* the gas-phase dissociation Ru(CO)4(NCMe)⁻ (in loosely held pieces) → Ru(CO)3(NCMe)⁻ + CO, NCMe: acetonitrile: ωB97M-V//ωB97X-D3(BJ) (remark: not checked against measurements) 0 K dissociation energy 1.87 eV
* a-InGaZnO (In:Ga:Zn = 2:3:1), O atom (bonded to 1 In and 2 Ga; 2.50 Å from the defect) at interstitial H (charge -1; as H on metal; nearest metals Ga at 1.8 Å, In at 2.0 Å, Ga at 2.8 Å, Ga at 3.0 Å and Ga at 3.2 Å): r²SCAN (remark: not checked against measurements; a learned potential made the glass; usually not the lowest form at this charge; without the cell's charged background, about 0.2 eV higher per unit of positive charge; with the core hole its sign may differ) O 1s XPS binding energy shift (initial-state approximation) referenced to the mean of all O sites in the defect-free film -0.12 eV, O 1s binding energy shift in the initial-state approximation, relative to the same atom without the defect -0.41 eV
* SiO$_{2}$ (No. 152), α-quartz structure, uniaxial tension along [10$\bar{1}$1], all other stress components relaxed: r²SCAN (remark: the indices depend on the axes' setting, which may be turned 180° about c from the usual one) volumetric strain at a tensile strain of 12.5% 5.1 %, volumetric strain at a tensile strain of 15% 5.5 %, volumetric strain at a tensile strain of 17.5% 6.0 %, volumetric strain at a tensile strain of 20% 6.8 %, volumetric strain at a tensile strain of 22.5% 7.5 %, volumetric strain at a tensile strain of 25% 8.4 %
* GaAs (No. 216), under uniaxial tension along [210], all other stress components relaxed: r²SCAN strain energy at 1% tensile strain 0.8 meV/atom, strain energy at 2.5% tensile strain 4.8 meV/atom, strain energy at 5% tensile strain 18.2 meV/atom, strain energy at 7.5% tensile strain 39.6 meV/atom, strain energy at 10% tensile strain 68.0 meV/atom, strain energy at 12.5% tensile strain 102.3 meV/atom
* β-Si3N4(0001) with 6.0 NH2 and 6.0 NH per nm², etch step (*N)2TiF2 + H2O(g) → (*N)TiF2(OH) + *NH (H2O breaking the Ti-N back bond; once the site has reacted with 1 HF; Ti in place of the reacting Si atom; the site also has a dative bond to *NH2), 1.50 nm² cell: RPBE//r2SCAN+rVV10 (remark: not checked against measurements) energy change on adsorption of the intact reactant (negative if bound) -0.24 eV, energy of reaction (infinitely separated reactants to product) 0.51 eV
* c-ZrO$_{2}$ (111) slab in vacuum (Fm-3m, 5 cation layers), after adsorption of 2 H$_{2}$O per 45 Å² on each of the two surfaces: one-shot HSE06 on r2SCAN+rVV10 orbitals and geometries (remark: not checked against measurements; the film left that phase as it relaxed, and what it became depends on the search) slab energy in excess of the bulk crystal and free H$_{2}$O at 0 K, divided by the total area of both surfaces 0.004 J/m^2, energy with respect to the bulk monoclinic (P21/c) phase and isolated H$_{2}$O at 0 K 175.5 meV per cation
* the gas-phase reaction WF6 + SiH3OSiOSiH3 → W(SiF(OSiH3)2)F5, second reactant: a molecular model of a twofold Si, which is a silylene; surface modeled: silica: PW6B95-D3(BJ)//ωB97X-D3(BJ) (remark: not checked against measurements) Δ$_{r}$H(298 K) -141.2 kJ/mol
* bare C54-TiSi2(001) versus amorphous SiO2 with 4.1 OH per nm², initial uptake of HfCl4 after the inhibitor (dimethylamino)trimethylsilane (100 Pa; a full layer wherever it stays), precursor at 10 Pa: transition-state theory on r2SCAN+rVV10 (no better than guessing on published processes) (remark: this method missed its lab check on sticking probabilities; first steps on ideal surfaces, not a film's selectivity; one patch of a glass that a learned potential made; the slab has a lower form; this approach missed its lab check on selectivity; uptake on SiO2 may be too high; uptake on TiSi2(001) is rough) log₁₀ of the uptake selectivity ratio, TiSi$_{2}$(001) over SiO$_{2}$, at 150 °C 13.7, log₁₀ of the uptake selectivity ratio, TiSi$_{2}$(001) over SiO$_{2}$, at 250 °C 11.9
* gas-phase reaction [BCl2(NEtMe)]2 → 2 BCl2(NEtMe): ωB97M-V//PBE0-D3(BJ) (remark: not checked against measurements) enthalpy of dissociation at 298 K 64.1 kJ/mol, Gibbs energy change on reaction at 298 K and 1 bar -13 kJ/mol, Gibbs energy change on reaction at 500 K and 1 bar -63 kJ/mol, Gibbs energy change on reaction at 700 K and 1 bar -111 kJ/mol
* the gas-phase ion-pair formation e⁻ + TiF(NH2) → TiF⁺ + NH2⁻ + e⁻: r2SCAN-D4//ωB97X-D3(BJ) (remark: not checked against measurements) thermodynamic energy threshold E$_{thr}$ at 0 K 10.55 eV
* antiparallel bilayer of SnS2 on HfS2 in AbC CbA stacking, stacking order: bottom → top, anions: uppercase, in-plane lattices: strained to match: r2SCAN+rVV10 (remark: not checked against measurements) stacking energy with respect to AbC AcB 71.02 meV per unit cell, d$_{int}$ (distance between the layers' facing atomic planes) 3.667 Å, electrostatic potential of the top vacuum region relative to the bottom one 61.8 mV
* amorphous InGaZnO$_{4}$ with a low mass density of 5.24 g cm⁻³, O atom (bonded to 2 In and 1 Zn; 3.53 Å from the defect) at an O vacancy holding one H (charge -1; as H on metal; the missing O was bonded to 1 In, 1 Ga and 1 Zn; nearest metals Zn at 1.6 Å, Ga at 2.1 Å, In at 2.7 Å, In at 3.6 Å and In at 3.7 Å): LAK on r2SCAN geometries (remark: such values missed their lab check; a learned potential made the glass; metals trap two of the electrons, and in HSE06 such forms are almost never as stable as charge +1; includes a lasting rearrangement of the glass) nuclear quadrupole coupling constant C_Q of ¹⁷O 4.20 MHz